First-principles data

the gas-phase reaction ZnMe(OH) → ZnMe + OH by ωB97M(2)//PBE0-D3(BJ) (remark: not checked against measurements) => bond dissociation enthalpy at 298 K 434.0 kJ/mol